We ran evGW0 from r2SCAN on defect chalcopyrite HgAl₂Te₄ and found that its minimum vertical QP gap in eigenvalue-only self-consistent GW with fixed W (evGW0) is 2.40 eV.
We ran r2SCAN on SnGe2O6 [P312] and found that its effective mass of electrons is 0.20 mₑ.
When BaAl2Si2O8 [P-3] is calculated with r2SCAN, the mass per unit volume is 3.28 g/cm3, the energy above the convex hull of competing phases is -47 meV per atom and the cohesive energy of the solid is 6.45 eV atom⁻¹. In experiments on BaAl2Si2O8 (phase not stated), the density is 3.45 g/cm³ (293 K).
We ran PBE on orthorhombic Li₃B₂H [Cmcm, No. 63] and found that its formation energy is -0.13 eV atom⁻¹.